{"compound": "PrPdIn5", "space_group": "P4/mmm", "system": "(112) surface", "method": "r2SCAN", "remark": "on (112), S next to Pr, H to In and Pr", "r2SCAN activation energy for dissociation of adsorbed H2S [eV]": 0.43, "r2SCAN saddle-point energy for H2S dissociation [eV]": -0.163}
{"compound": "Pd7Ga3(11-2)", "space_group": "C2/m", "method": "r2SCAN", "remark": "on (11−2), next to Pd", "r2SCAN activation energy for dissociation of adsorbed H2S [eV]": 0.18, "energy of dissociatively adsorbed H2S with adjacent fragments, using the r²SCAN functional [eV]": -1.48, "r2SCAN saddle-point energy for H2S dissociation [eV]": -0.576}
{"compound": "BiPdSe", "space_group": "P213", "system": "(100) surface", "method": "r2SCAN", "remark": "on (100), S next to Pd, H to Se", "r2SCAN activation energy for dissociation of adsorbed H2S [eV]": 0.54, "r2SCAN activation energy for H2S dissociation from the gas phase [eV]": 0.20, "energy of dissociatively adsorbed H2S with adjacent fragments, using the r²SCAN functional [eV]": 0.06, "r2SCAN saddle-point energy for H2S dissociation [eV]": 0.197}
{"compound": "Sr2Pd5Zn4(010)", "space_group": "Fmmm", "method": "r2SCAN", "remark": "on (010), S next to Sr, H to Pd", "r2SCAN activation energy for dissociation of adsorbed H2S [eV]": 0.03, "energy of dissociatively adsorbed H2S with adjacent fragments, using the r²SCAN functional [eV]": -2.21}
{"compound": "ZrPd4Au4(110)", "space_group": "I4/mmm", "method": "r2SCAN", "remark": "on (110), next to Pd", "r2SCAN activation energy for dissociation of adsorbed H2S [eV]": 0.33, "r2SCAN saddle-point energy for H2S dissociation [eV]": -0.188}
{"compound": "Pd5AlGe(100)", "space_group": "P4/mmm", "method": "r2SCAN", "remark": "on (100), nearest to Pd", "r2SCAN activation energy for dissociation of adsorbed H2S [eV]": 0.44, "energy of dissociatively adsorbed H2S with adjacent fragments, using the r²SCAN functional [eV]": -1.34, "r2SCAN saddle-point energy for H2S dissociation [eV]": -0.318}
{"compound": "CoPd8", "space_group": "I4/mmm", "system": "(301) surface", "method": "r2SCAN", "remark": "on (301), next to Pd", "r2SCAN activation energy for dissociation of adsorbed H2S [eV]": 0.15, "r2SCAN saddle-point energy for H2S dissociation [eV]": -0.629}
{"compound": "FePd6Au(111)", "space_group": "Fm-3m", "method": "r2SCAN", "remark": "on the FePd3 side of (111), S next to Fe and Pd, H to Pd", "r2SCAN activation energy for dissociation of adsorbed H2S [eV]": 0.00, "r2SCAN saddle-point energy for H2S dissociation [eV]": -0.778, "energy of dissociatively adsorbed H2S with adjacent fragments, using the r²SCAN functional [eV]": -1.70}
{"compound": "SrNi3Ge2", "space_group": "P63/mmc", "system": "(0001) surface", "method": "r2SCAN", "remark": "on (0001), S nearest to Sr, H to Ni", "r2SCAN activation energy for dissociation of adsorbed H2S [eV]": 0.01, "r2SCAN saddle-point energy for H2S dissociation [eV]": -0.685}
{"compound": "Pt2Al3(01-11)", "space_group": "P-3m1", "method": "r2SCAN", "remark": "on (01−11), S next to Al, H to Pt", "r2SCAN activation energy for dissociation of adsorbed H2S [eV]": 0.11, "r2SCAN saddle-point energy for H2S dissociation [eV]": -0.383}
{"compound": "Sc2Pt3Si5", "space_group": "Ibam", "system": "(121) surface", "method": "r2SCAN", "remark": "on (121), S next to Sc, H to Pt and Sc", "r2SCAN activation energy for dissociation of adsorbed H2S [eV]": 0.02, "r2SCAN saddle-point energy for H2S dissociation [eV]": -0.81}
{"compound": "HoNiAl4(010)", "space_group": "Cmcm", "method": "r2SCAN", "remark": "on (010), next to Ho", "r2SCAN activation energy for dissociation of adsorbed H2S [eV]": 0.27, "r2SCAN saddle-point energy for H2S dissociation [eV]": -0.599}